{"compound": "CuAlI₃Br", "space_group": "Cm", "method": "PBE+D3(BJ)", "mean distance from the Al site to its 6 nearest neighbours [Å]": 2.707}